{"compound": "TiN(111) with a full monolayer of NH in the next-layer N positions", "system": "reaction N-TiCl3* + H → N-TiCl2* + HCl (ligand's removal by a hydrogen atom; following N-H* + TiCl4 → N-TiCl3* + HCl; the grafted Ti is bonded to one N and two NH of the surface), 0.93 nm² cell", "method": "r2SCAN+rVV10", "QTAIM (Bader) charge of the reacting Ti atom at the transition state [e]": 2.06, "QTAIM (Bader) charge of the reacting Cl atom at the transition state [e]": -0.53, "QTAIM (Bader) charge of the reacting H atom at the transition state [e]": -0.01}